Calculated properties

When Pb_{Tl} in rhombohedral I2 K1 Tl1 in R-3m, #166 (1 in 7) is calculated with r²SCAN, the total spin moment per cell is 1 Bohr magnetons and the maximum spin magnetic moment on a single atom is 0.501 Bohr magnetons.

We ran r²SCAN on Cl_{O} (3-fold site) in monoclinic Al1 O6 Sc1 Y2 in C2/m, #12 (1 in 36) and found that its total spin moment per cell is 1 Bohr magnetons and its maximum spin magnetic moment on a single atom is 0.099 Bohr magnetons.

When a neutral Cs vacancy in Cs2TeCl4Br2 in I4/mmm (36-atom cell) is calculated with vdW-DF-cx (remark: doubtful: the moment doesn't fit the electron count, so bands are partly filled on this k-mesh), the total spin moment per cell is 0.648 Bohr magnetons and the maximum spin magnetic moment on a single atom is 0.033 Bohr magnetons.

We ran HSE06 on Si_{B} in rhombohedral Al6 As7 B1 in R3m, #160 (1 in 4) (remark: doubtful) and found that its total spin moment per cell is 0.000 Bohr magnetons and its maximum spin magnetic moment on a single atom is 0.000 Bohr magnetons.

We ran LDA on Bi_{Se} (3-fold site) in a sheet of Sb1 Se2 (1 in 48) and found that its total spin moment per cell is 1 Bohr magnetons and its maximum spin magnetic moment on a single atom is 0.220 Bohr magnetons.

We ran HLE17 on Gd substituting for Sc in wolframite-type ScTaO4 in P2/c (1 in 4) and found that its total spin moment per cell is 7 Bohr magnetons and its maximum spin magnetic moment on a single atom is 6.656 Bohr magnetons.

We ran SOGGA on neutral V_{Sr} in orthorhombic Al2 S4 Sr1 in Cccm, #66 (28-atom cell) and found that its total spin moment per cell is 1.991 Bohr magnetons and its maximum spin magnetic moment on a single atom is 0.351 Bohr magnetons.

We ran BLYP on Ba_{K} (site 2 of 2) in rhombohedral Bi1 Cl6 In1 K2 in R3, #146 (1 in 8) and found that its total spin moment per cell is 1 Bohr magnetons and its maximum spin magnetic moment on a single atom is 0.369 Bohr magnetons.

We ran rMS-RPBEl on neutral V_{Pb} in orthorhombic Fe1 O6 Pb2 Ta1 in Amm2, #38 (30-atom cell) (remark: not the ground state) and found that its total spin moment per cell is 13 Bohr magnetons and its maximum spin magnetic moment on a single atom is 3.978 Bohr magnetons.

We ran BEEF-vdW on neutral V_{S} (next to 1 Mn and 2 Sn) in monoclinic Mn2 S6 Sn1 in C2/m, #12 (27-atom cell) (remark: doubtful: the moment doesn't fit the electron count, so bands are partly filled on this k-mesh) and found that its total spin moment per cell is 17.75 Bohr magnetons and its maximum spin magnetic moment on a single atom is 3.439 Bohr magnetons.

We ran HSE06+D3(BJ) on I_{Te} (next to 2 Hf and 1 Zr) in monoclinic ordered Hf₀.₇₅Zr₀.₂₅S₁.₂₅Te₀.₇₅ in Pm, #6 (1 in 6) (remark: doubtful) and found that its total spin moment per cell is 0.487 Bohr magnetons and its maximum spin magnetic moment on a single atom is 0.094 Bohr magnetons.

We ran TASK on a neutral Si interstitial in Zn2SnSiAs4 in I-42m (32-atom cell) (remark: doubtful) and found that its total spin moment per cell is 0.143 Bohr magnetons and its maximum spin magnetic moment on a single atom is 0.009 Bohr magnetons.

We ran PBEsol on N_{O} (site 1 of 6) in triclinic Cd1 Hg2 O6 Se1 in P-1, #2 (1 in 24) and found that its total spin moment per cell is 1 Bohr magnetons and its maximum spin magnetic moment on a single atom is 0.472 Bohr magnetons.

When a neutral B vacancy in BSF in P21/m (24-atom cell) is calculated with r2SCAN+D3(BJ), the total spin moment per cell is 1 Bohr magnetons and the maximum spin magnetic moment on a single atom is 0.211 Bohr magnetons.

When W_{Nb} in rhombohedral Cl6 Cs1 Nb1 in R-3m, #166 (1 in 4) is calculated with LDA, the total spin moment per cell is 0.998 Bohr magnetons and the maximum spin magnetic moment on a single atom is 0.623 Bohr magnetons.

When a neutral Nb vacancy in NiNbO4 in I41md (36-atom cell) is calculated with r2SCAN+rVV10, the total spin moment per cell is 7 Bohr magnetons and the maximum spin magnetic moment on a single atom is 1.035 Bohr magnetons.

We ran r²SCAN on S substituting for I in Ba4N2HI in R-3m (1 in 4) and found that its total spin moment per cell is 1 Bohr magnetons and its maximum spin magnetic moment on a single atom is 0.204 Bohr magnetons.

When P_{S} (site 5 of 5) in rhombohedral ordered Cd₀.₆Zn₀.₄S in R3m, #160 (5% P) is calculated with mBEEF, the total spin moment per cell is 1 Bohr magnetons and the maximum spin magnetic moment on a single atom is 0.199 Bohr magnetons.

When a neutral Hf vacancy in Li2HfTeO6 in R3 (70-atom cell) is calculated with r²SCAN, the total spin moment per cell is 4 Bohr magnetons and the maximum spin magnetic moment on a single atom is 0.738 Bohr magnetons.

When neutral V_{Nb} (6-fold site) in monoclinic La1 Lu1 Nb2 O8 in P2, #3 (24-atom cell) is calculated with r²SCAN, the total spin moment per cell is 5 Bohr magnetons and the maximum spin magnetic moment on a single atom is 1.131 Bohr magnetons.

We ran optB86b-vdW on Bi_{Hf} in tetragonal HfO₂ (1 in 16) and found that its total spin moment per cell is 0.997 Bohr magnetons and its maximum spin magnetic moment on a single atom is 0.167 Bohr magnetons.

We ran mBEEF on In substituting for Cd in CsKCd2Sb2 in P-3m1 (1 in 8) (remark: doubtful: the moment doesn't fit the electron count, so bands are partly filled on this k-mesh) and found that its total spin moment per cell is 0.555 Bohr magnetons and its maximum spin magnetic moment on a single atom is 0.101 Bohr magnetons.

We ran MS-PBEl on S_{N} (5-fold site) in monoclinic Ca7 Mg2 N6 in C2/m, #12 (1 in 12) and found that its total spin moment per cell is 0.999 Bohr magnetons and its maximum spin magnetic moment on a single atom is 0.052 Bohr magnetons.

We ran r2SCAN+D3(BJ)-ATM on Se_{F} in hexagonal Ba1 C1 F2 O3 Zn1 in P6₃/m, #176 (1 in 12) and found that its total spin moment per cell is 1 Bohr magnetons and its maximum spin magnetic moment on a single atom is 0.517 Bohr magnetons.

We ran vdW-DF2 on P_{Ti} in anatase TiO₂ in I4₁/amd, #141 (1 in 10) (remark: doubtful) and found that its total spin moment per cell is 0.109 Bohr magnetons and its maximum spin magnetic moment on a single atom is 0.024 Bohr magnetons.

When a neutral In-on-P antisite (site 5 of 5) in In2Al6P5As3 in P3m1 (48-atom cell) is calculated with r²SCAN (remark: doubtful: the moment doesn't fit the electron count, so bands are partly filled on this k-mesh), the total spin moment per cell is 1.75 Bohr magnetons and the maximum spin magnetic moment on a single atom is 0.245 Bohr magnetons.

We ran PBEsol on Ir_{Ta} in monoclinic Gd1 O4 Ta1 in P2/c, #13 (1 in 4) and found that its total spin moment per cell is 30 Bohr magnetons and its maximum spin magnetic moment on a single atom is 6.876 Bohr magnetons.

We ran r²SCAN on neutral V_{Ag} (5-fold site) in triclinic Ag3 Mn1 O8 P2 in P-1, #2 (42-atom cell) and found that its total spin moment per cell is 11 Bohr magnetons and its maximum spin magnetic moment on a single atom is 3.478 Bohr magnetons.

We ran HSEsol on Bi_{Se} (next to 3 Cr and 1 Cu) in tetragonal Cr4 Cu1 In1 Se8 in I-4m2, #119 (1 in 16) and found that its total spin moment per cell is 22.91 Bohr magnetons and its maximum spin magnetic moment on a single atom is 3.122 Bohr magnetons.

When Sr substituting for La in tetragonal LaVO4 in I41/amd (1 in 6) is calculated with mBEEF, the total spin moment per cell is 1 Bohr magnetons and the maximum spin magnetic moment on a single atom is 0.073 Bohr magnetons.

We ran MS1 on Hf_{Al} in chalcopyrite CuAlS₂ (1 in 10) and found that its total spin moment per cell is 0.997 Bohr magnetons and its maximum spin magnetic moment on a single atom is 0.581 Bohr magnetons.

When Bi_{Se} (site 2 of 3) in trigonal ordered Cd₀.₇₅Zn₀.₂₅S₀.₂₅Se₀.₇₅ in P3m1, #156 (1 in 12) is calculated with TASK (remark: doubtful: the moment doesn't fit the electron count, so bands are partly filled on this k-mesh), the total spin moment per cell is 0.778 Bohr magnetons and the maximum spin magnetic moment on a single atom is 0.203 Bohr magnetons.